[PET-MAD-S 1.6 (machine-learned potential)] ordered W0.5Mo0.5 (space group Cmmm, orthorhombic): E_form = -0.01 eV/atom
[PBE+D3(BJ)] ordered Zr0.5Ti0.5Te2 (space group P2/m, monoclinic): average volume per atom = 26.8 Å^3/atom